DFT (PBEsol) gives tetragonal ordered Sr$_{0.5}$Ca$_{0.5}$Te in P4/mmm a V/N of 33.7 Å³ per atom.
GW (G0W0@PBE) predicts that SiC3 in P-4m2 has a calculated E$_{g}$ of 2.17 eV.
DFT (PBEsol) predicts that trigonal Fe$_{2}$PdMn in P3m1 (+2% isotropic strain within the (0001) plane) (remark: not the ground state; doubtful) has a lattice constant a of 2.612 Å, a lattice parameter c of 8.053 Å, a density of 9.531 g/cm3, an avg. NN distance r$_{NN}$ of 2.440 Å, a minimum distance from Mn to its nearest neighbors of 2.346 Å and a longest Mn–neighbour distance in the first coordination sphere of 2.623 Å.
DFT (PBEsol) gives a 2D form of ordered W$_{0.5}$Mo$_{0.5}$S$_{2}$ (+1.5% uniaxial strain along the shortest lattice vector) a CBM depth below vacuum of 4.14 eV.
DFT (r2SCAN) predicts that trigonal Ge$_{2}$SeCTe$_{5}$ in P3m1 (remark: doubtful) has a near-Fermi-level density of states (DOS, window half-width ≈ 0.2 eV) of 0.218 states/eV per atom.
MACE-MPA-0 (machine-learned potential) gives HfGeO4 in I-4m2 (remark: without LO-TO splitting) a highest phonon wavenumber at q = 0 (without LO–TO splitting) of 698 cm^-1.
DFT (PBE) predicts that hexagonal V$_{4}$ZnPbC$_{2}$ in P-6m2 (at the lattice parameters of Ti$_{4}$ZnPbC$_{2}$) has a near-Fermi-level density of states (DOS, window half-width ≈ 0.2 eV) of 0.844 states/eV per atom.
DFT (PBEsol) predicts that rhombohedral ordered Ta$_{0.25}$Nb$_{0.75}$Co$_{2}$ in R3m (+1.5% isotropic strain within the (0001) plane) has a lattice constant a of 4.769 Å, a lattice parameter c of 22.79 Å, a density of 10.34 g/cm3, an avg. NN distance r$_{NN}$ of 2.471 Å, a minimum distance from Nb to its nearest neighbors of 2.711 Å and a longest Nb–neighbour distance in the first coordination sphere of 2.933 Å.